At the B2GP-PLYP-D3(BJ)//ωB97X-D3(BJ) level, the gas-phase dissociation SiHMe3 → SiMe3 + H (remark: not checked against measurements) shows a bond strength (BDE, 0 K) of 3.92 eV.